Ga4Mn4Ni7 [P-43m, No. 215] was studied in r2SCAN meta-GGA, where its formation energy equals -0.35 eV/atom.
CsLaS2 [P63/mmc, No. 194] was studied in r²SCAN+rVV10, where its average volume per atom equals 32.2 Å3/atom.